{"formula": "α-SrCN₂ (100)", "xc": "r²SCAN+rVV10", "specific surface energy [J/m^2]": 0.54}